Calculated properties

formula & space group & case & method & average volume per atom [A^3/atom] \\
\hline
MoReS2Se2 & No. 187 & (0001) plane strained biaxially by +2.4% & PBE+D3(BJ) & 18 \\
Ti2TaMoSe8 & No. 25 & (010) plane strained biaxially by +1.2% & DFT-LDA & 21 \\
AuSbZr2O6 & P4/mmm & - & MACE-MPA-0 (machine-learned potential) & 14 \\
W2CuAl5 & No. 123 & uniaxial [100] strain of +0.8% & EAM (force field) & 16 \\